Simulation summary

Q: What does r²SCAN give for the neutral V_Sc defect in monoclinic YScHf2P4 (space group P2/m) (supercell of 32 atoms)?
A: The density of states within about 0.4 eV of the Fermi level is 0.259 states/eV per atom.

Q: What does r²SCAN give for the Fe_Ta defect (3-fold site) in hexagonal Ta4AlC3 (space group P63/mmc) (with 12.5% iron)?
A: The density of states within about 0.4 eV of the Fermi level is 0.248 states/eV per atom.

Q: What does GGA-PBEsol give for the neutral Xe_i defect in trigonal SrLaCu2As2 (space group P-3m1) (supercell of 24 atoms)?
A: The density of states within about 0.4 eV of the Fermi level is 0.385 states/eV per atom.

Q: What does GGA-PBEsol give for Pb substituting for Al in TiAuAl (space group I4mm) (1 in 9)?
A: The density of states within about 0.4 eV of the Fermi level is 0.613 states/eV per atom.

Task: estimate the GGA-PBEsol result for the Fe_Co defect (next to 9 Co and 3 Ni) in hexagonal Co3Ni (space group P-6m2) (with 8.33% iron).
Answer: density of states within about 0.4 eV of the Fermi level 1.056 states/eV per atom, spin polarisation near the Fermi level -49.03 %, net spin moment of the cell 21.9 μB and largest spin moment on one atom 2.430 μB

Task: estimate the r²SCAN result for the neutral Mg_i defect in rhombohedral Mg5Al9 (space group R-3m) (supercell of 56 atoms).
Answer: density of states within about 0.4 eV of the Fermi level 0.372 states/eV per atom

Q: What does r²SCAN-L give for tetragonal BaLaSb (space group I4/mmm)?
A: The density of states within about 0.4 eV of the Fermi level is 1.116 states/eV per atom.

Task: estimate the GGA-PBEsol result for the Al_Fe defect (next to 3 Fe and 5 Si) in trigonal diiron silicide (space group P-3m1) (1 of 24 replaced).
Answer: density of states within about 0.4 eV of the Fermi level 0.642 states/eV per atom, spin polarisation near the Fermi level 20.17 %, net spin moment of the cell 24.9 μB and largest spin moment on one atom 2.602 μB

Q: What does r²SCAN give for cubic Hf6PtSn (space group Pm-3)?
A: The density of states within about 0.4 eV of the Fermi level is 0.880 states/eV per atom.

Q: What does r²SCAN-L give for the Sr_La defect in hexagonal LaIr2Al3 (space group P6/mmm) (1 of 6 replaced)?
A: The density of states within about 0.4 eV of the Fermi level is 0.579 states/eV per atom.

Q: What does GGA-PBEsol give for the neutral V_Zr defect in tetragonal MgZr4N5 (space group I4/m) (supercell of 30 atoms)?
A: The density of states within about 0.4 eV of the Fermi level is 0.186 states/eV per atom.

Q: What does GGA-PBEsol give for tetragonal Ni2AuSn (space group I4/mmm)?
A: The density of states within about 0.4 eV of the Fermi level is 0.566 states/eV per atom.

Q: What does r²SCAN give for the neutral Hf_Zr defect in rhombohedral Hf2ZrCr2N5 (space group R-3m) (supercell of 40 atoms)?
A: The density of states within about 0.4 eV of the Fermi level is 0.280 states/eV per atom, the spin polarisation near the Fermi level is 3.72 %, the net spin moment of the cell is 21.9 μB and the largest spin moment on one atom is 2.584 μB.

Q: What does TM give for tetragonal ScRu4Sn6 (space group I-42m)?
A: The density of states within about 0.4 eV of the Fermi level is 0.606 states/eV per atom.

Task: estimate the r²SCAN-L result for the Cu_Si defect in alpha-diplatinum silicide (1 of 8 replaced) (remark: doubtful: the cell's symmetry or starting geometry may have kept it from a lower structure).
Answer: density of states within about 0.4 eV of the Fermi level 0.288 states/eV per atom

Q: What does GGA-PBEsol give for In substituting for Sn (site 4 of 5) in AuCu6Sn5 (space group Pm) (1 in 10)?
A: The density of states within about 0.4 eV of the Fermi level is 0.361 states/eV per atom.